Calculated properties

Within HSE06, Mn₆WMo₂Si₃ (C2/m) is found to have a theoretical band gap E_g of 0.00 eV.
Within LDA, Pr2ZrO2 (I4/mmm) is found to have a theoretical band gap E_g of 0.00 eV.